| Crystal | Symmetry | Theory | Remark | Total magnetic moment per atom [μ_B/atom] |
|---|---|---|---|---|
| Ba3N2(CN2)2 | C2/m | r2SCANh | - | 0.0 |
| CsPb2Nb3O10 | P4/mmm | PBE | - | 0.0 |
| CsV2S2F | P4/mmm | r2SCAN | - | 0.0 |
| CuCrZrSe4 | Imma | r2SCAN+rVV10 | - | 0.0 |
| YSc6NI12 | R-3 | r2SCAN+rVV10 | - | 0.0 |
| CuGaSi2P4 | I-42m | HSE06+D3 | - | 0.0 |
| Na2NiP2 | Cmcm | r2SCAN | - | 0.0 |
| NaLa3Fe2O9 | P3c1 | r2SCAN+U | the magnetic order is undecided | 0.0 |